We ran HSE06@PBE on MgSnSi₂O₆ (#15) and found that its theoretical energy band gap is 4.3 eV.